Crystal, Symmetry, Method, G-modulus [GPa], Tensile modulus [GPa], Poisson's ratio, ρ_calc [g/cm3], Inverse volume compressibility [GPa], Universal anisotropy
MgTiV(PO₄)₃, Cc, r²SCAN+U, 60.1, 157, 0.31, 3.13, 136, 0.14